α-Ga2O3 [R-3c], P on Ga's site, charge +2
functional: DFT-HSE06
distance from P to O (the 3 nearest O): 1.68 Å
stretching force constant between P and O (the 3 nearest O): 8.4 eV/Å²
distance from P to O (the 4th to 6th nearest O): 1.82 Å
stretching force constant between P and O (the 4th to 6th nearest O): -0.4 eV/Å²

monoclinic HfO2 [P21/c, monoclinic], P dopant on a Hf site (P_Hf), relaxed off-site P configuration, -1 charge state
functional: DFT-r2SCAN
distance from P to O (the 4th nearest O among the neighbors of P and of its starting site): 2.72 Å
stretching force constant between P and O (the 4th nearest O among the neighbors of P and of its starting site): -0.3 eV/Å²
distance from P to O (the 5th nearest O among the neighbors of P and of its starting site): 2.76 Å
stretching force constant between P and O (the 5th nearest O among the neighbors of P and of its starting site): -0.2 eV/Å²
distance from P to O (the 6th nearest O among the neighbors of P and of its starting site): 2.77 Å
stretching force constant between P and O (the 6th nearest O among the neighbors of P and of its starting site): -0.4 eV/Å²